First-principles data

formula; symmetry; system; theory; remark; highest zone-center phonon frequency [cm⁻¹]
rhombohedral Sc2Co3Ga; R-3m, #166; uniaxial strain ∥ [1-100]: +0.5%; GGA-PBEsol; without LO-TO splitting; 351
cubic Zr3SiC; Pm-3m, #221; -; r²SCAN; without LO-TO splitting; 571
tetragonal LaMgAg; I4/mmm, #139; -; GGA-PBEsol; without LO-TO splitting; 264
HfCuSn; F-43m; -; HSE; without LO-TO splitting; 202
orthorhombic Y2ScInN4; Cmmm, #65; -; GGA-PBEsol; without LO-TO splitting; 616
orthorhombic Ru2RhAl3; Cmmm, #65; -; SevenNet-l3i5 (machine-learned potential); without LO-TO splitting; 331
trigonal VReS3Se; P3m1, #156; lattice fixed to that of WReS3Se; r²SCAN+D3(BJ); "doubtful: the cells may be in different spin or electronic states, so their differences needn't come from the stated change; without LO-TO splitting"; 456
orthorhombic BaLaNi2Ru2Ge4; C222, #21; -; r²SCAN; without LO-TO splitting; 283
cubic Ba2ZrGeO6; Fm-3m, #225; -; PET-OMAD-S (machine-learned potential); without LO-TO splitting; 736
rhombohedral GaAlP2; R3m, #160; +1.5% (0001) biaxial strain, out-of-plane dimension fixed; r²SCAN; without LO-TO splitting; 425
rhombohedral TaNbCuAl3; R3m, #160; -; GGA-PBEsol; without LO-TO splitting; 545
monoclinic AsSeCl; C2/m, #12; pressurized to 3 GPa; rVV10; without LO-TO splitting; 267
orthorhombic Ta6Te3S; Amm2, #38; uniaxial strain ∥ [010]: -2%; rVV10; without LO-TO splitting; 284
Na2Mg2AsBi; P4mm; -; PET-OMat-S (machine-learned potential); without LO-TO splitting; 267
trigonal Hf2SnSSe5; P3m1, #156; uniaxial strain ∥ [11-20]: +2.4%; r²SCAN+D3(BJ); without LO-TO splitting; 295
orthorhombic dicalcium stannate; Pbam, #55; +3% (001) biaxial strain, out-of-plane dimension fixed; PET-MAD-S 1.6 (machine-learned potential); without LO-TO splitting; 575